Computed values

binary-encounter-Bethe (BEB) theory on Hartree-Fock orbitals with an ωB97M-V threshold gives gaseous ZnMe(SiMe3) (name: methyl(trimethylsilyl)zinc) (remark: not checked against measurements) an electron-impact ionization rate coefficient (Maxwellian electrons, kT = 2 eV) of 6.3e-16 m³/s, an electron-impact ionization rate coefficient (Maxwellian electrons, kT = 3 eV) of 4.4e-15 m³/s, an electron-impact ionization rate coefficient (Maxwellian electrons, kT = 5 eV) of 2.6e-14 m³/s and an electron-impact ionization rate coefficient (Maxwellian electrons, kT = 10 eV) of 1.3e-13 m³/s. binary-encounter-Bethe (BEB) theory on Hartree-Fock orbitals with an ωB97M-V threshold gives gaseous Ta(SH)5 (name: pentakis(sulfanyl)tantalum) (remark: not checked against measurements; Hartree-Fock's electronic state may differ from DFT's) an electron-impact ionization rate coefficient (Maxwellian electrons, kT = 2 eV) of 7.1e-16 m³/s, an electron-impact ionization rate coefficient (Maxwellian electrons, kT = 3 eV) of 5.8e-15 m³/s, an electron-impact ionization rate coefficient (Maxwellian electrons, kT = 5 eV) of 3.7e-14 m³/s and an electron-impact ionization rate coefficient (Maxwellian electrons, kT = 10 eV) of 1.8e-13 m³/s. binary-encounter-Bethe (BEB) theory on Hartree-Fock orbitals with an ωB97M-V threshold predicts that gaseous SiF3(NiPr2) (name: (diisopropylamino)trifluorosilane) (remark: not checked against measurements) has an electron-impact ionization rate coefficient (Maxwellian electrons, kT = 2 eV) of 2.7e-16 m³/s, an electron-impact ionization rate coefficient (Maxwellian electrons, kT = 3 eV) of 2.4e-15 m³/s, an electron-impact ionization rate coefficient (Maxwellian electrons, kT = 5 eV) of 1.9e-14 m³/s and an electron-impact ionization rate coefficient (Maxwellian electrons, kT = 10 eV) of 1.2e-13 m³/s. binary-encounter-Bethe (BEB) theory on Hartree-Fock orbitals with an ωB97M-V threshold gives gaseous GaCl(NMe2) (name: chloro(dimethylamido)gallium) (remark: not checked against measurements) an electron-impact ionization rate coefficient (Maxwellian electrons, kT = 2 eV) of 4.1e-16 m³/s, an electron-impact ionization rate coefficient (Maxwellian electrons, kT = 3 eV) of 3e-15 m³/s, an electron-impact ionization rate coefficient (Maxwellian electrons, kT = 5 eV) of 1.9e-14 m³/s and an electron-impact ionization rate coefficient (Maxwellian electrons, kT = 10 eV) of 9.5e-14 m³/s. binary-encounter-Bethe (BEB) theory on Hartree-Fock orbitals with an ωB97M-V threshold gives gaseous Ru(C4H6)(CO) (name: (butadiene)(carbonyl)ruthenium) (remark: not checked against measurements; Hartree-Fock's electronic state may differ from DFT's) an electron-impact ionization rate coefficient (Maxwellian electrons, kT = 2 eV) of 8.7e-16 m³/s, an electron-impact ionization rate coefficient (Maxwellian electrons, kT = 3 eV) of 5.3e-15 m³/s, an electron-impact ionization rate coefficient (Maxwellian electrons, kT = 5 eV) of 2.8e-14 m³/s and an electron-impact ionization rate coefficient (Maxwellian electrons, kT = 10 eV) of 1.3e-13 m³/s. binary-encounter-Bethe (BEB) theory on Hartree-Fock orbitals with an ωB97M-V threshold predicts that gaseous GaCpMe2 (name: (cyclopentadienyl)dimethylgallium) (remark: not checked against measurements) has an electron-impact ionization rate coefficient (Maxwellian electrons, kT = 2 eV) of 9e-16 m³/s, an electron-impact ionization rate coefficient (Maxwellian electrons, kT = 3 eV) of 5.6e-15 m³/s, an electron-impact ionization rate coefficient (Maxwellian electrons, kT = 5 eV) of 3.1e-14 m³/s and an electron-impact ionization rate coefficient (Maxwellian electrons, kT = 10 eV) of 1.5e-13 m³/s. binary-encounter-Bethe (BEB) theory on Hartree-Fock orbitals with an ωB97M-V threshold predicts that gaseous c-C4F7 (name: heptafluorocyclobutyl radical) (remark: not checked against measurements) has an electron-impact ionization rate coefficient (Maxwellian electrons, kT = 2 eV) of 3.6e-17 m³/s, an electron-impact ionization rate coefficient (Maxwellian electrons, kT = 3 eV) of 4.2e-16 m³/s, an electron-impact ionization rate coefficient (Maxwellian electrons, kT = 5 eV) of 4.4e-15 m³/s and an electron-impact ionization rate coefficient (Maxwellian electrons, kT = 10 eV) of 3.9e-14 m³/s. binary-encounter-Bethe (BEB) theory on Hartree-Fock orbitals with an ωB97M-V threshold predicts that gaseous WOF (name: fluorooxotungsten) (remark: not checked against measurements; Hartree-Fock's electronic state may differ from DFT's) has an electron-impact ionization rate coefficient (Maxwellian electrons, kT = 2 eV) of 1.5e-16 m³/s, an electron-impact ionization rate coefficient (Maxwellian electrons, kT = 3 eV) of 1.2e-15 m³/s, an electron-impact ionization rate coefficient (Maxwellian electrons, kT = 5 eV) of 7.8e-15 m³/s and an electron-impact ionization rate coefficient (Maxwellian electrons, kT = 10 eV) of 4.2e-14 m³/s. binary-encounter-Bethe (BEB) theory on Hartree-Fock orbitals with an ωB97M-V threshold gives gaseous ZrF4(CO) (name: carbonyltetrafluorozirconium) (remark: not checked against measurements; its ionization threshold is unsure; Hartree-Fock's electronic state may differ from DFT's) an electron-impact ionization rate coefficient (Maxwellian electrons, kT = 2 eV) of 1.2e-17 m³/s, an electron-impact ionization rate coefficient (Maxwellian electrons, kT = 3 eV) of 2.6e-16 m³/s, an electron-impact ionization rate coefficient (Maxwellian electrons, kT = 5 eV) of 3.6e-15 m³/s and an electron-impact ionization rate coefficient (Maxwellian electrons, kT = 10 eV) of 3.3e-14 m³/s. binary-encounter-Bethe (BEB) theory on Hartree-Fock orbitals with an ωB97M-V threshold gives gaseous Si(OEt) (name: ethoxosilicon) (remark: not checked against measurements) an electron-impact ionization rate coefficient (Maxwellian electrons, kT = 2 eV) of 1.1e-15 m³/s, an electron-impact ionization rate coefficient (Maxwellian electrons, kT = 3 eV) of 5e-15 m³/s, an electron-impact ionization rate coefficient (Maxwellian electrons, kT = 5 eV) of 2.1e-14 m³/s and an electron-impact ionization rate coefficient (Maxwellian electrons, kT = 10 eV) of 8.5e-14 m³/s. binary-encounter-Bethe (BEB) theory on Hartree-Fock orbitals with an ωB97M-V threshold predicts that gaseous Fe(PF3)2 (name: bis(trifluorophosphine)iron) (remark: not checked against measurements; Hartree-Fock's electronic state may differ from DFT's) has an electron-impact ionization rate coefficient (Maxwellian electrons, kT = 2 eV) of 4.8e-16 m³/s, an electron-impact ionization rate coefficient (Maxwellian electrons, kT = 3 eV) of 2.6e-15 m³/s, an electron-impact ionization rate coefficient (Maxwellian electrons, kT = 5 eV) of 1.3e-14 m³/s and an electron-impact ionization rate coefficient (Maxwellian electrons, kT = 10 eV) of 6.8e-14 m³/s. binary-encounter-Bethe (BEB) theory on Hartree-Fock orbitals with an ωB97M-V threshold predicts that gaseous CClI (name: chloroiodomethylene) (remark: not checked against measurements) has an electron-impact ionization rate coefficient (Maxwellian electrons, kT = 2 eV) of 4.1e-16 m³/s, an electron-impact ionization rate coefficient (Maxwellian electrons, kT = 3 eV) of 3e-15 m³/s, an electron-impact ionization rate coefficient (Maxwellian electrons, kT = 5 eV) of 1.7e-14 m³/s and an electron-impact ionization rate coefficient (Maxwellian electrons, kT = 10 eV) of 8e-14 m³/s. binary-encounter-Bethe (BEB) theory on Hartree-Fock orbitals with an ωB97M-V threshold predicts that gaseous MoBr5 (name: molybdenum pentabromide) (remark: not checked against measurements; its ionization threshold is unsure; Hartree-Fock's electronic state may differ from DFT's) has an electron-impact ionization rate coefficient (Maxwellian electrons, kT = 2 eV) of 6e-16 m³/s, an electron-impact ionization rate coefficient (Maxwellian electrons, kT = 3 eV) of 5.2e-15 m³/s, an electron-impact ionization rate coefficient (Maxwellian electrons, kT = 5 eV) of 3.4e-14 m³/s and an electron-impact ionization rate coefficient (Maxwellian electrons, kT = 10 eV) of 1.7e-13 m³/s. binary-encounter-Bethe (BEB) theory on Hartree-Fock orbitals with an ωB97M-V threshold gives gaseous Hf(NEtMe)2 (name: bis(ethylmethylamido)hafnium) (remark: not checked against measurements; Hartree-Fock's electronic state may differ from DFT's) an electron-impact ionization rate coefficient (Maxwellian electrons, kT = 2 eV) of 3e-15 m³/s, an electron-impact ionization rate coefficient (Maxwellian electrons, kT = 3 eV) of 1.3e-14 m³/s, an electron-impact ionization rate coefficient (Maxwellian electrons, kT = 5 eV) of 5.3e-14 m³/s and an electron-impact ionization rate coefficient (Maxwellian electrons, kT = 10 eV) of 2.1e-13 m³/s. binary-encounter-Bethe (BEB) theory on Hartree-Fock orbitals with an ωB97M-V threshold gives gaseous tBuI (name: tert-butyl iodide) (remark: not checked against measurements) an electron-impact ionization rate coefficient (Maxwellian electrons, kT = 2 eV) of 7.9e-16 m³/s, an electron-impact ionization rate coefficient (Maxwellian electrons, kT = 3 eV) of 5.2e-15 m³/s, an electron-impact ionization rate coefficient (Maxwellian electrons, kT = 5 eV) of 2.8e-14 m³/s and an electron-impact ionization rate coefficient (Maxwellian electrons, kT = 10 eV) of 1.3e-13 m³/s. binary-encounter-Bethe (BEB) theory on Hartree-Fock orbitals with an ωB97M-V threshold predicts that gaseous P(SH)2 (name: bis(sulfanyl)phosphorus) (remark: not checked against measurements) has an electron-impact ionization rate coefficient (Maxwellian electrons, kT = 2 eV) of 6.9e-16 m³/s, an electron-impact ionization rate coefficient (Maxwellian electrons, kT = 3 eV) of 4.2e-15 m³/s, an electron-impact ionization rate coefficient (Maxwellian electrons, kT = 5 eV) of 2.2e-14 m³/s and an electron-impact ionization rate coefficient (Maxwellian electrons, kT = 10 eV) of 9.7e-14 m³/s. binary-encounter-Bethe (BEB) theory on Hartree-Fock orbitals with an ωB97M-V threshold predicts that gaseous HfPhCl3 (name: trichloro(phenyl)hafnium) (remark: not checked against measurements; Hartree-Fock's electronic state may differ from DFT's) has an electron-impact ionization rate coefficient (Maxwellian electrons, kT = 2 eV) of 5.6e-16 m³/s, an electron-impact ionization rate coefficient (Maxwellian electrons, kT = 3 eV) of 4.7e-15 m³/s, an electron-impact ionization rate coefficient (Maxwellian electrons, kT = 5 eV) of 3.1e-14 m³/s and an electron-impact ionization rate coefficient (Maxwellian electrons, kT = 10 eV) of 1.7e-13 m³/s. binary-encounter-Bethe (BEB) theory on Hartree-Fock orbitals with an ωB97M-V threshold gives gaseous SiF3(StBu) (name: (tert-butanethiolato)trifluorosilane) (remark: not checked against measurements) an electron-impact ionization rate coefficient (Maxwellian electrons, kT = 2 eV) of 2.5e-16 m³/s, an electron-impact ionization rate coefficient (Maxwellian electrons, kT = 3 eV) of 2.2e-15 m³/s, an electron-impact ionization rate coefficient (Maxwellian electrons, kT = 5 eV) of 1.7e-14 m³/s and an electron-impact ionization rate coefficient (Maxwellian electrons, kT = 10 eV) of 1e-13 m³/s. binary-encounter-Bethe (BEB) theory on Hartree-Fock orbitals with an ωB97M-V threshold predicts that gaseous LaCl3(NCMe) (name: (acetonitrile)trichlorolanthanum) (remark: not checked against measurements; Hartree-Fock's electronic state may differ from DFT's) has an electron-impact ionization rate coefficient (Maxwellian electrons, kT = 2 eV) of 5.4e-16 m³/s, an electron-impact ionization rate coefficient (Maxwellian electrons, kT = 3 eV) of 4.6e-15 m³/s, an electron-impact ionization rate coefficient (Maxwellian electrons, kT = 5 eV) of 3e-14 m³/s and an electron-impact ionization rate coefficient (Maxwellian electrons, kT = 10 eV) of 1.5e-13 m³/s. binary-encounter-Bethe (BEB) theory on Hartree-Fock orbitals with an ωB97M-V threshold gives gaseous SeMeBr (name: bromo(methyl)selenium) (remark: not checked against measurements) an electron-impact ionization rate coefficient (Maxwellian electrons, kT = 2 eV) of 5.2e-16 m³/s, an electron-impact ionization rate coefficient (Maxwellian electrons, kT = 3 eV) of 3.5e-15 m³/s, an electron-impact ionization rate coefficient (Maxwellian electrons, kT = 5 eV) of 2e-14 m³/s and an electron-impact ionization rate coefficient (Maxwellian electrons, kT = 10 eV) of 9.1e-14 m³/s. binary-encounter-Bethe (BEB) theory on Hartree-Fock orbitals with an ωB97M-V threshold gives gaseous WCl3 (name: tungsten trichloride) (remark: not checked against measurements; Hartree-Fock's electronic state may differ from DFT's) an electron-impact ionization rate coefficient (Maxwellian electrons, kT = 2 eV) of 3.8e-16 m³/s, an electron-impact ionization rate coefficient (Maxwellian electrons, kT = 3 eV) of 2.9e-15 m³/s, an electron-impact ionization rate coefficient (Maxwellian electrons, kT = 5 eV) of 1.9e-14 m³/s and an electron-impact ionization rate coefficient (Maxwellian electrons, kT = 10 eV) of 9.7e-14 m³/s. binary-encounter-Bethe (BEB) theory on Hartree-Fock orbitals with an ωB97M-V threshold predicts that gaseous GaBr3(C2H4) (name: tribromo(ethylene)gallium) (remark: not checked against measurements) has an electron-impact ionization rate coefficient (Maxwellian electrons, kT = 2 eV) of 4.8e-16 m³/s, an electron-impact ionization rate coefficient (Maxwellian electrons, kT = 3 eV) of 4.2e-15 m³/s, an electron-impact ionization rate coefficient (Maxwellian electrons, kT = 5 eV) of 2.8e-14 m³/s and an electron-impact ionization rate coefficient (Maxwellian electrons, kT = 10 eV) of 1.4e-13 m³/s. binary-encounter-Bethe (BEB) theory on Hartree-Fock orbitals with an ωB97M-V threshold gives gaseous Sn(iPr)(NMe2)2 (name: bis(dimethylamido)(isopropyl)tin) (remark: not checked against measurements) an electron-impact ionization rate coefficient (Maxwellian electrons, kT = 2 eV) of 1.2e-15 m³/s, an electron-impact ionization rate coefficient (Maxwellian electrons, kT = 3 eV) of 7.2e-15 m³/s, an electron-impact ionization rate coefficient (Maxwellian electrons, kT = 5 eV) of 4e-14 m³/s and an electron-impact ionization rate coefficient (Maxwellian electrons, kT = 10 eV) of 2e-13 m³/s. binary-encounter-Bethe (BEB) theory on Hartree-Fock orbitals with an ωB97M-V threshold predicts that gaseous SeF2 (name: selenium difluoride) (remark: not checked against measurements) has an electron-impact ionization rate coefficient (Maxwellian electrons, kT = 2 eV) of 1.2e-16 m³/s, an electron-impact ionization rate coefficient (Maxwellian electrons, kT = 3 eV) of 9.3e-16 m³/s, an electron-impact ionization rate coefficient (Maxwellian electrons, kT = 5 eV) of 5.7e-15 m³/s and an electron-impact ionization rate coefficient (Maxwellian electrons, kT = 10 eV) of 3.1e-14 m³/s.